Simulation summary

CdSiP2 (I-42d), (110) surface by r2SCAN+rVV10 → specific surface energy 0.95 J m-2
Bi6NbO12 (R-3), (10-10) surface by DFT (r2SCAN) (remark: perhaps lowered by a distortion) → specific surface energy 0.28 J m-2